Calculated properties

## cubic GaAs, H–S complex (H_{i}–S_{As}), charge +1, spin 1/2, about C3v symmetry, nucleus: Ga with 1 H at 1.76 Å and 3 As at 2.42 Å, 3.36 Å from the atom with the most spin
r2SCAN on HSE06 geometries results
remark: this charge is never the stable one
net spin on the atom (in its Voronoi cell): 0.148 electrons

## wurtzite GaN, Si–Mn complex (Si_{Ga}–Mn_{Ga}), charge +1, spin 2, about Cs symmetry, nucleus: Ga with 4 N at 1.94 to 1.95 Å, 3.2 Å from the atom with the most spin, mean of 2 alike
DD-PBE0 on HSE06 geometries results
net spin on the atom (in its Voronoi cell): 0.011 electrons

## wurtzite AlN in P63mc, No. 186, Al-site vanadium, charge 0, spin 1, about C3v symmetry, nucleus: V with 4 N at 1.96 to 2.01 Å, part of the defect and with the most spin
HSE06 results
net spin on the atom (in its Voronoi cell): 1.853 electrons
net s spin on the atom (in its PAW sphere): 0.013 electrons
net p spin on the atom (in its PAW sphere): 0.009 electrons
net d spin on the atom (in its PAW sphere): 1.806 electrons

## hexagonal La2O3 in P-3m1, Zr on La's site next to interstitial O, charge 0, spin 1/2, about Cs symmetry, nucleus: La with 7 O at 2.37 to 2.72 Å, 2.42 Å from the atom with the most spin
DD-PBE0 on HSE06 geometries results
remark: this charge is never the stable one
net spin on the atom (in its Voronoi cell): 0.015 electrons

## monoclinic ZrO2, Zr-site Mn (Mn_{Zr}), charge -2, spin 5/2, about C1 symmetry, nucleus: Zr with 7 O at 1.97 to 2.33 Å, 3.85 Å from the atom with the most spin
PBEsol on HSE06 geometries results
net spin on the atom (in its Voronoi cell): 0.018 electrons

## alpha-quartz SiO2, S–Mg complex (S_{O}–Mg_{Si}), charge +1, spin 1/2, about C1 symmetry, nucleus: Si with 3 O at 1.59 to 1.61 Å and 1 S at 2.32 Å, 2.32 Å from the atom with the most spin
r2SCAN on HSE06 geometries results
remark: this charge is never the stable one
net spin on the atom (in its Voronoi cell): 0.003 electrons

## diamond cubic Si in Fd-3m, No. 227, Se–Se complex (Se_{Si}–Se_{Si}), charge +1, spin 1/2, about D3d symmetry, nucleus: Si with 4 Si at 2.35 to 2.36 Å, 5.86 Å from the atom with the most spin, mean of 12 alike
HSE06 results
remark: probably depends on the cell's size; sensitive to the k-mesh
net spin on the atom (in its Voronoi cell): 0.006 electrons
net s spin on the atom (in its PAW sphere): 0.001 electrons
net p spin on the atom (in its PAW sphere): 0.001 electrons

## monoclinic HfO2 in P21/c, No. 14, F–Ca complex (F_{O}–Ca_{Hf}), charge 0, spin 1/2, on the O site with 3 Hf at a mean 2.08 Å, about C1 symmetry, nucleus: Hf with 7 O at 1.98 to 2.30 Å, 2.12 Å from the atom with the most spin
PBEsol on HSE06 geometries results
remark: this charge is never the stable one
net spin on the atom (in its Voronoi cell): -0.008 electrons

## zinc-blende GaP, vacancy–Mg complex (V_{P}–Mg_{Ga}), charge -1, spin 1/2, about Cs symmetry, nucleus: P with 4 Ga at 2.35 to 2.38 Å, 5.85 Å from the atom with the most spin, mean of 2 alike
PBEsol on HSE06 geometries results
net spin on the atom (in its Voronoi cell): 0.034 electrons

## zinc-blende SiGe, Si-site Hg (Hg_{Si}), an ordered alloy, charge 0, spin 1, about C3v symmetry, nucleus: Ge with 4 Si at 2.40 to 2.41 Å, 3.83 Å from the atom with the most spin, mean of 6 alike
HSE06 results
remark: the ground state is unsure
net spin on the atom (in its Voronoi cell): 0.034 electrons
net s spin on the atom (in its PAW sphere): 0.002 electrons
net p spin on the atom (in its PAW sphere): 0.020 electrons
net d spin on the atom (in its PAW sphere): 0.001 electrons

## ZB InP, P-site Ga (Ga_{P}), charge -1, spin 1/2, about C1 symmetry, nucleus: P with 4 In at 2.55 to 2.62 Å, 4.09 Å from the atom with the most spin
HSE06 results
net spin on the atom (in its Voronoi cell): 0.051 electrons
net s spin on the atom (in its PAW sphere): 0.004 electrons
net p spin on the atom (in its PAW sphere): 0.027 electrons

## 4H-SiC, Si-site Ta (Ta_{Si}), 4H polytype, charge 0, spin 1/2, on the quasi-cubic site of Si, about C1 symmetry, nucleus: Ta with 5 C at 2.02 to 2.92 Å, part of the defect and with the most spin
HSE06 results
remark: not fully relaxed
net spin on the atom (in its Voronoi cell): 0.605 electrons
net s spin on the atom (in its PAW sphere): 0.113 electrons
net p spin on the atom (in its PAW sphere): -0.001 electrons
net d spin on the atom (in its PAW sphere): 0.558 electrons

## c-In2O3, In-site Tc (Tc_{In}), charge +3, spin 1/2, on the In site with 6 O at a mean 2.19 Å, about C2 symmetry, nucleus: Tc with 6 O at 1.78 to 2.18 Å, part of the defect and with the most spin
r2SCAN on HSE06 geometries results
net spin on the atom (in its Voronoi cell): 0.759 electrons

## α-Al2O3, Al-site Cd (Cd_{Al}), charge +1, spin 1, about C3 symmetry, nucleus: Cd with 6 O at 2.04 to 2.15 Å, part of the defect, 2.15 Å from the atom with the most spin
r2SCAN on HSE06 geometries results
net spin on the atom (in its Voronoi cell): 0.243 electrons

## wurtzite ZnO, H–Ag complex (H_{i}–Ag_{Zn}), charge +1, spin 1/2, about Cs symmetry, nucleus: Zn with 4 O at 1.94 to 2.01 Å, 3.03 Å from the atom with the most spin, mean of 2 alike
r2SCAN on HSE06 geometries results
remark: sensitive to the k-mesh
net spin on the atom (in its Voronoi cell): 0.009 electrons

## cubic diamond (C), substitutional Hg impurity (Hg_{C}), charge 0, spin 1, about C2v symmetry, nucleus: C with 4 C at 1.51 to 1.55 Å, 4.61 Å from the atom with the most spin, mean of 4 alike
r2SCAN on HSE06 geometries results
net spin on the atom (in its Voronoi cell): 0.018 electrons

## cubic Y2O3, Y-site Cu (Cu_{Y}), charge 0, spin 1, on the Y site with 6 O at a mean 2.28 Å, about S6 symmetry, nucleus: Y with 6 O at 2.25 to 2.32 Å, 3.44 Å from the atom with the most spin, mean of 6 alike
PBEsol on HSE06 geometries results
net spin on the atom (in its Voronoi cell): 0.000 electrons

## HfSiO4 in I41/amd, B on Si's site next to Y on Hf's site, charge -1, spin 1/2, about Cs symmetry, nucleus: Hf with 8 O at 2.10 to 2.26 Å, 4.19 Å from the atom with the most spin
r2SCAN on HSE06 geometries results
net spin on the atom (in its Voronoi cell): 0.008 electrons

## HfZrO4 in Pc, N on O's site next to Ta on Hf's site, polar orthorhombic phase, Hf and Zr in alternate (001) planes, charge +1, spin 1/2, on the O site with 2 Hf and 1 Zr at a mean 2.11 Å, about C1 symmetry, nucleus: Hf with 6 O at 2.03 to 2.24 Å and 1 N at 2.25 Å, 2.25 Å from the atom with the most spin
HSE06 results
remark: this charge is never the stable one
net spin on the atom (in its Voronoi cell): -0.006 electrons
net d spin on the atom (in its PAW sphere): -0.008 electrons

## rutile (TiO2), Ti-site Cr (Cr_{Ti}), charge -1, spin 3/2, about D2h symmetry, nucleus: Cr with 6 O at 1.98 to 2.00 Å, part of the defect and with the most spin
r2SCAN on HSE06 geometries results
net spin on the atom (in its Voronoi cell): 2.739 electrons

## zircon-type ZrSiO4, H–H complex (H_{i}–H_{i}), charge +1, spin 1/2, about C1 symmetry, nucleus: Si with 4 O at 1.60 to 1.69 Å, 3.87 Å from the atom with the most spin
DD-PBE0 on HSE06 geometries results
remark: this charge is never the stable one
net spin on the atom (in its Voronoi cell): 0.001 electrons

## quartz-type GeO2, Y–P complex (Y_{Ge}–P_{Ge}), charge +1, spin 1/2, about C1 symmetry, nucleus: P with 4 O at 1.49 to 1.56 Å, part of the defect, 3.65 Å from the atom with the most spin
DD-PBE0 on HSE06 geometries results
remark: a lower, rearranged state exists
net spin on the atom (in its Voronoi cell): 0.000 electrons